Calculated properties

When the (110) face of Mo2Cr in I4/mmm (d_slab = 8.7 Å) is calculated with r²SCAN (remark: doubtful: it includes the strain energy of another functional's geometry), the surface energy per unit area is 3.02 J/m^2.